DFT results

## SiH2I* → SiH2* + I* on the Mo/Si-terminated (110) surface of tetragonal MoSi2
rev-vdW-DF2 results
Si–I distance in the transition state, breaking bond: 4.01 Å
magnitude of the imaginary vibrational wavenumber at the saddle point, slab kept rigid: 91 1/cm
q_Bader(ads) at the TS: -0.43 e
zero-point energy contribution to the forward activation barrier: -0.03 eV

## reaction SiI* → I* + Si* on Si/Ti-terminated C54-TiSi2(131) (axes a < b < c)
rev-vdW-DF2 results
Si–I distance in the transition state, breaking bond: 3.19 Å
magnitude of the imaginary vibrational wavenumber at the saddle point, slab kept rigid: 106 1/cm
q_Bader(ads) at the TS: -0.45 e
zero-point energy contribution to the forward activation barrier: -0.02 eV

## SiI2N(C(CH3)(NCH3))(CH3)(a) fragmentation to SiIN(C(CH3)(NCH3))(CH3)(a) + I(a) on (111)-oriented CoSi2 with a terminating layer of Si
rev-vdW-DF2 results
Si–I distance in the transition state, breaking bond: 2.74 Å
magnitude of the imaginary vibrational wavenumber at the saddle point, slab kept rigid: 33 1/cm
q_Bader(ads) at the TS: -0.29 e
zero-point energy contribution to the forward activation barrier: -0.01 eV